BaAg2Zn2 (space group I4/mmm), (100) surface, 9.4 Å film by DFT-HSE06 => calculated band gap 0.00 eV
Hf4InC2Sb (space group P-6m2, #187) by DFT-HSE06 => calculated band gap 0.00 eV
CsCl-type CsH, (110) facet, 10.5 Å slab by DFT-HSE06 (remark: doubtful: the cell, or its vacuum, may be too small for this result) => calculated band gap 2.79 eV; vs experiment: CsH (Fm-3m): band gap 4.4 eV (at zero pressure)
CaNi2Ga2 (space group I4/mmm, #139), (100) facet, 4.1 Å slab by DFT (LDA) => calculated band gap 0.00 eV
Ti3W5O16 (space group P1, #1) by PBEsol+DMFT => calculated band gap 0.00 eV
TlInF3 (space group I4/mmm, #139) by r2SCAN+rVV10 => calculated band gap 3.09 eV
ordered Sc0.6Ga0.4N (space group Immm, #71), (010) facet, 6.7 Å slab by DFT-HSE06 => calculated band gap 1.98 eV
Li2TlCl3 (space group Immm, #71) by DFT-HSE06 => calculated band gap 4.72 eV
ordered InAs0.2Sb0.8 (space group R-3m, #166), (11-20) facet, 8.4 Å slab by DFT-HSE06 => calculated band gap 0.00 eV
LaNiCuSi2 (space group I-4m2, #119), (100) facet, 6.1 Å slab by DFT-HSE06 => calculated band gap 0.00 eV
ScAuSn (space group P6_3mc, #186) by DFT-HSE06 => calculated band gap 0.00 eV
Nb2CrW2 (space group C2/m, #12) by DFT-HSE06 => calculated band gap 0.00 eV